Computed values

| formula | system | functional | remark | result |
|---|---|---|---|---|
| amorphous In-Zn oxide (In:Zn = 1:5) | In atom (bonded to 6 O; 3.59 Å from the defect) at an O vacancy (charge 0; the missing O was bonded to 4 Zn; nearest metals Zn at 1.6 Å, Zn at 1.7 Å, Zn at 1.8 Å, Zn at 2.5 Å and In at 3.0 Å) | LAK on r2SCAN geometries | such values missed their lab check, which had only other elements; a learned potential made the glass; it may ionize in a larger cell | QCC C_Q for In-115 -105 MHz |
| amorphous SiO2 with 4.1 OH per nm² | band of the bend of OH bonded to Si (mixed with the Si-O stretch of OH bonded to Si; the higher in wavenumber of 2 such; one mode per cell) at the reacting site before the step O-H* + O-HfBr3* → (O)2HfBr2* + HBr (earlier: HfBr4 binds at O-H and loses Br as HBr), 1.5 nm² cell | PBEsol | such values missed their lab check in r2SCAN+rVV10; one small patch, and a learned potential made the glass | harmonic vibrational wavenumber ν̃ 930 cm^-1 |